compound	system	method	remark	result
wurtzite GaN with In on 33.3% of the cation sites	stress-free, one quasi-random Ga32In16N48 cell, single domain	DFT (LDA)	the same calculation in r2SCAN+rVV10 missed its lab check	piezoelectric tensor component d33 4.3 pm/V; piezoelectric tensor component d31 -2.2 pm/V; piezoelectric tensor component d15 -4.9 pm/V; effective thin-film piezoelectric constant d33,f, clamped in plane, along c 2.92 pm/V
polar orthorhombic (Pca21) Hf0.5Zr0.5O2 with Ca on 3.12% of the cation sites, compensating vacancies on 1.56% of the O sites and uncompensated vacancies on 3.12% of the O sites	stress-free, one quasi-random Zr16Hf15CaO61 cell, single domain, axis 1 the long one and 3 along the polarization as counted from fluorite	DFT-PBEsol	not checked against measurements	piezoelectric tensor component d33 -2.1 pm/V; piezoelectric tensor component d31 -1.1 pm/V; piezoelectric tensor component d32 -2.4 pm/V; piezoelectric tensor component d15 -0.5 pm/V; piezoelectric tensor component d24 9.8 pm/V; effective thin-film piezoelectric constant d33,f, clamped in plane, along c -3.28 pm/V
wurtzite AlN with Sr on 25% of the cation sites and Zr on 25% of the cation sites	stress-free, one quasi-random Al24Sr12Zr12N48 cell, single domain	DFT-PBEsol	the same calculation in r2SCAN+rVV10 missed its lab check	piezoelectric tensor component d33 32.8 pm/V; piezoelectric tensor component d31 -11.7 pm/V; piezoelectric tensor component d15 -6.2 pm/V; effective thin-film piezoelectric constant d33,f, clamped in plane, along c 15.63 pm/V
wz-GaN with a cation-site Y concentration of 33.3%	stress-free, one quasi-random Ga32Y16N48 cell, single domain	DFT-r2SCAN	the same calculation in r2SCAN+rVV10 missed its lab check	piezoelectric tensor component d33 16.0 pm/V; piezoelectric tensor component d31 -7.0 pm/V; piezoelectric tensor component d15 -5.6 pm/V; effective thin-film piezoelectric constant d33,f, clamped in plane, along c 8.46 pm/V